Simulation summary

* 2H-tungsten diselenide (P63/mmc), N–vacancy complex (N_Se–V_Se), 2H stacking, cell parameters taken from experiment, defect charge -1: r2SCAN meta-GGA (remark: such values missed their lab check, which had only other elements; the ground state's spin is unsure) initial-state Se 3d binding-energy shift from the perfect crystal (one atom 4.9 Å from the defect's centre) -0.37 eV, initial-state Se 3d binding-energy shift from the perfect crystal (one atom 5.3 Å from the defect's centre) -0.37 eV